| Compound | Symmetry | Functional | Result |
|---|---|---|---|
| NaAlPb<sub>2</sub>O<sub>6</sub> | No. 146 | MACE-MPA-0+D3(BJ) (machine-learned potential) | ΔH<sub>f</sub> -1.72 eV atom⁻¹ |
| Mn<sub>2</sub>RhB<sub>2</sub> | No. 65 | PBEsol+DMFT | maximum PM-phase persistent d-shell moment 2.384 Bohr magnetons; largest instantaneous d-shell magnetic moment 2.892 Bohr magnetons |